Formula & Symmetry & System & Method & RMS atomic displacement from lattice sites [angstrom] & Peak principal strain w.r.t. the perfect crystal of equal volume, any cell, error up to 2 percentage points [%] \\
\hline
Co2Si & Pnma & randomly placed Si atoms on Co sites, 3.1 per 100 lattice sites, or 5% of the Co sites, begun with parallel moments & PBEsol & 0.11 & 1.0 \\